D022 Pd₃Nb, Zr replacing Pd (Zr_Pd) (site 1 of 2), sublattice concentration 1/27 | PET-OMat-S (machine-learned potential) | substitution energy E_sub: 0.5 eV